Crystal & Space group & Case & Functional & Remark & Result \\
\hline
ZrPtSe3Te & P3m1 & - & PBE+D3(BJ) & - & DOS near E_F (about ±0.4 eV) 0.263 states/eV per atom \\
VMo2NbO8 & Pmmm & bismuth at the molybdenum position (Bi_Mo) (site 1 of 2), 25% Bi substitution & DFT (PBE) & - & DOS near E_F (about ±0.4 eV) 0.545 states/eV per atom; electron spin polarization in an energy window around E_F 35.41 %; largest local spin magnetic moment μ_spin 1.142 Bohr magnetons \\
NiAg2 & Fmmm & - & DFT (PBE) & doubtful & DOS near E_F (about ±0.4 eV) 0.769 states/eV per atom \\
TaMoS2Se2 & P3m1 & - & DFT (r2SCAN) & doubtful & DOS near E_F (about ±0.4 eV) 0.340 states/eV per atom \\
Hf2TiSe4Te2 & P3m1 & - & PBE+D3(BJ) & doubtful & DOS near E_F (about ±0.4 eV) 0.270 states/eV per atom \\
ordered Hf0.5Ti0.5C & R-3m & silver at the titanium position (Ag_Ti), 1 of 7 replaced & LAK & - & DOS near E_F (about ±0.4 eV) 0.180 states/eV per atom \\
Si3CGe2 & P3m1 & - & GFN1-xTB (tight binding) & - & DOS near E_F (about ±0.4 eV) 0.105 states/eV per atom \\
Zn4La2C2AsP & P4mm & - & DFT (PBE) & doubtful & DOS near E_F (about ±0.4 eV) 0.141 states/eV per atom \\
SrAlSi & P-6m2 & - & DFT (PBEsol) & - & DOS near E_F (about ±0.4 eV) 0.398 states/eV per atom \\
Ni4GeSi3 & R3 & Al substituting for Ge, 1 in 4 & DFT (PBEsol) & - & DOS near E_F (about ±0.4 eV) 0.369 states/eV per atom \\
Zn2CdSb2P4 & P-42m & - & DFT (r2SCAN) & - & DOS near E_F (about ±0.4 eV) 0.206 states/eV per atom \\
Ru2Co5Ge2Si2 & P3m1 & - & DFT (PBEsol) & - & DOS near E_F (about ±0.4 eV) 1.032 states/eV per atom; electron spin polarization in an energy window around E_F -18.46 %; largest local spin magnetic moment μ_spin 1.295 Bohr magnetons \\